DFT results

harmonic transition-state theory on RPBE//rev-vdW-DF2 run on CH₃OH* dissociation to CH₃* + OH* on Ru(0001) with 1.9 chd/nm² preadsorbed, 1.59 nm² cell, chd: 1,3-cyclohexadiene (remark: a structure isn't fully relaxed) finished: log10 of the reverse rate constant in s⁻¹ at 300 °C, per site at unit coverages = -3.2, log10 of the reactive uptake coefficient at 300 °C, excluding site blocking by the layer = -15.0
harmonic transition-state theory on rev-vdW-DF2 run on MoN(PF₃)* → Mo(PF₃)* + N* on the Mo/N-terminated β-Mo₂N(001) surface (remark: this method missed its lab check on barriers) finished: log10 of the reverse rate constant in s⁻¹ at 300 °C, per site at unit coverages = 5.0
harmonic transition-state theory on r2SCAN+rVV10//rev-vdW-DF2 run on reaction Al(CH3)3* → Al(CH3)2* + CH3* on Al-terminated RuAl(100) precovered with 3.1 (Cp) per nm², periodic surface cell of 1.61 square nanometres (remark: the same calculation in rev-vdW-DF2 missed its lab check on clean surfaces' barriers; an adsorbed state may be short-lived; the barrier may be far too high, as the path may not begin at the reactant's lowest pose) finished: log10 of the reverse rate constant in s⁻¹ at 300 °C, per site at unit coverages = -2.7
harmonic transition-state theory on RPBE//rev-vdW-DF2 run on CCO* → C2* + O* on Mo(321) precovered with 18.9 O/nm², periodic surface cell of 1.11 square nanometres (remark: the surface itself rearranges; the layer rearranges into a higher form than its reference, and a lower one may exist; an adsorbed state may be short-lived; the layer has a lower arrangement that the search missed; the barrier may be too high, as the path starts above the reactants' lowest state; counts from the reactant's rearranged layer; the top may be too high, as its layer is in a higher form than the reactant's; may include a further rebuilding of the surface) finished: log10 of the reverse rate constant in s⁻¹ at 300 °C, per site at unit coverages = -12.6